crystal	space group	system	method	result
Au3 W1	No. 59	uniaxial [010] strain of +0.75%	r2SCAN	theoretical energy gap 0.00 eV
C₆H₄BrNO	No. 4	under an applied pressure of 2 GPa	rVV10	minimum optical phonon frequency ω_min at the Γ point (imaginary modes negative) 55.36 1/cm